First-principles data

With rev-vdW-DF2, we obtain for the reaction IrCp(CO)2* → Ir(CO)2* + (Cp)* on Ir(211) precovered with 7.7 NH per nm² (periodic surface cell of 1.82 square nanometres) (remark: this method missed its lab check on clean surfaces' barriers; the barrier may be too high, as the path starts above the reactants' lowest state) an activation barrier from the adsorbed reactant of 0.50 eV and an energy of the transition state relative to the gas-phase reactant of -2.30 eV.
Calculations on the reaction SiH2Cl2* → SiH2Cl* + Cl* on Si-terminated C54-TiSi2(111) precovered with 4.4 CH3CH(CH3)O per nm² (1.36 nm² cell) with rev-vdW-DF2 (remark: this method missed its lab check on clean surfaces' barriers; the surface itself rearranges; the layer rearranges into a lower form than its reference; an adsorbed state may be short-lived; the layer has a lower arrangement that the search missed; counts from the reactant's rearranged layer; the top may be too high, as its layer is in a higher form than the reactant's; the search may have missed a lower arrangement of the layer; getting through the layer probably has a higher barrier) yield an activation barrier from the adsorbed reactant of 1.24 eV.
With rev-vdW-DF2, we obtain for the reaction Ni(iPr-amd)2* → Ni(iPr-amd)* + iPr-amd* on Al/Ni-terminated NiAl(110) precovered with 8.5 H per nm² (1.64 nm² cell, iPr-amd: N,N'-diisopropylacetamidinate) (remark: this method missed its lab check on clean surfaces' barriers; the barrier may be far too high, as the path may not begin at the reactant's lowest pose; the surface itself rearranges; DFT didn't follow the whole path) an activation barrier from the adsorbed reactant of 0.52 eV.
Calculations on *MoCl5 → *MoCl4 + *Cl on Mo(321) predosed with aluminum to 5.4 atoms nm⁻² (periodic surface cell of 1.11 square nanometres) with optB88-vdW//rev-vdW-DF2 (remark: the same calculation in rev-vdW-DF2 missed its lab check on clean surfaces' barriers; it may split as it lands) yield an activation barrier from the adsorbed reactant of 0.08 eV.
Calculations on the AlBrCl–Br bond-breaking step AlBr2Cl* → AlBrCl* + Br* on Al-terminated D023-ZrAl3(110) with r2SCAN+rVV10//rev-vdW-DF2 (remark: the same calculation in rev-vdW-DF2 missed its lab check) yield an activation barrier from the adsorbed reactant of 0.06 eV and an energy of the transition state relative to the gas-phase reactant of -2.34 eV.
With RPBE//rev-vdW-DF2, we obtain for the reaction Ni(CH2CHCH2)(Cp)* → Ni(CH2CHCH2)* + (Cp)* on Ni-terminated δ-Ni2Si(100) (axes b < a < c) (remark: an adsorbate's ring lies on the surface, and has nearly left its metal; the saddle has no imaginary mode on a rigid slab) an activation barrier from the adsorbed reactant of 0.19 eV.
With rev-vdW-DF2, we obtain for the reaction SiHCl3* → SiCl3* + H* on Co/Si-terminated CoSi(100) precovered with 1.3 iPr-amd per nm² (1.56 nm² cell, iPr-amd: N,N'-diisopropylacetamidinate) (remark: this method missed its lab check on clean surfaces' barriers) an activation barrier from the adsorbed reactant of 0.41 eV.
Calculations on Rh(CH2CHCH2)3* → Rh(CH2CHCH2)2* + CH2CHCH2* on Rh(211) precovered with 7.9 O atoms/nm² (periodic surface cell of 1.78 square nanometres) with rev-vdW-DF2 (remark: this method missed its lab check on clean surfaces' barriers) yield an activation barrier from the adsorbed reactant of 0.29 eV and an energy of the transition state relative to the gas-phase reactant of -1.65 eV.
With r2SCAN+rVV10//rev-vdW-DF2, we obtain for SiHBr2* dissociation to SiBr2* + H* over Si-terminated HfSi(210) (lattice constants b < c < a) (remark: the same calculation in rev-vdW-DF2 missed its lab check) an activation barrier from the adsorbed reactant of 0.86 eV.
Calculations on the elementary step CH3OH* → CH3* + OH* over Al/Cu-terminated η2-CuAl(001) with lattice axes ordered b < c < a with r2SCAN+rVV10//rev-vdW-DF2 (remark: the same calculation in rev-vdW-DF2 missed its lab check) yield an activation barrier from the adsorbed reactant of 1.25 eV and an energy of the transition state relative to the gas-phase reactant of 0.15 eV.
With rev-vdW-DF2, we obtain for Co(CO)3(NO)* → Co(CO)2(NO)* + CO* on Si-terminated CoSi2(111) with 2.7 N(CH3)2 nm⁻² preadsorbed (periodic surface cell of 1.12 square nanometres) (remark: this method missed its lab check on clean surfaces' barriers; DFT didn't follow the whole path) an activation barrier from the adsorbed reactant of 0.51 eV.
Calculations on O2* splitting into 2 O* on Ru(0001) precovered with 3.1 Me-amd per nm² (1.59 nm² cell, Me-amd: N,N'-dimethylacetamidinate) with RPBE//rev-vdW-DF2 yield an activation barrier from the adsorbed reactant of 0.10 eV and a reverse activation barrier from the separately adsorbed products of 3.32 eV.
Calculations on the reaction (CH3)2NNH2* → CH3N(CH2)NH2* + H* on Ni(111) with optB88-vdW//rev-vdW-DF2 (remark: the same calculation in rev-vdW-DF2 missed its lab check) yield an activation barrier from the adsorbed reactant of 0.85 eV and an energy of the transition state relative to the gas-phase reactant of -0.62 eV.
Calculations on the reaction AlH(CH3)Cl* → Al(CH3)Cl* + H* on Al/Ru-terminated RuAl(110) with RPBE//rev-vdW-DF2 yield an activation barrier from the adsorbed reactant of 0.03 eV and an energy of the transition state relative to the gas-phase reactant of -2.08 eV.
With optB88-vdW//rev-vdW-DF2, we obtain for N2* -> 2 N* on Al-terminated Ni2Al3(10-11) (remark: the same calculation in rev-vdW-DF2 missed its lab check) an activation barrier from the adsorbed reactant of 1.05 eV and an energy of the transition state relative to the gas-phase reactant of -0.30 eV.
With r2SCAN+rVV10//rev-vdW-DF2, we obtain for the surface reaction N(CH3)2_ad → CH3NCH2_ad + H_ad on Al-terminated Al3Ta(110) in the presence of 8.6 coadsorbed O per nm² (periodic surface cell of 1.4 square nanometres) (remark: the same calculation in rev-vdW-DF2 missed its lab check on clean surfaces' barriers; the surface itself rearranges; the layer rearranges into a lower form than its reference; the layer has a lower arrangement that the search missed; counts from the reactant's rearranged layer; the search may have missed a lower arrangement of the layer) an activation barrier from the adsorbed reactant of 1.75 eV.